r²SCAN gives Rb2SrBeI6 [C2/c, #15] an average volume per atom of 49.8 Å³/atom.
r²SCAN predicts that trisodium orthonitrate [Cm, #8] has a static relative permittivity of 9.3.
r2SCAN, of the electrons alone, at long wavelengths predicts that KZnAs [P63/mmc] has a Δn of 1.122 and a refractive index (RI) of 2.876.
r²SCAN predicts that ScRhAl5 [P4/mmm, #123] has a bulk modulus B0 of 110 GPa.
r²SCAN predicts that Os2B3 [P6_3/mmc, #194] has a calculated energy band gap of 0.00 eV.
anisotropic Eliashberg theory in r2SCAN predicts that ZrTiN2 [R-3m] has a r2SCAN superconducting critical temperature from the anisotropic Eliashberg equations of 13.7 K.
r2SCAN+rVV10 predicts that Pb3O2(CO3) [Pna21] has a net spin moment of 0.00 μB/atom.
r2SCAN+rVV10 predicts that SiCH2Br2 [C2/m, #12] has a density ρ of 2.85 g/cm3, a formation energy with respect to competing phases of 59 meV/atom and a cohesive energy (E_coh) of 3.84 eV/atom.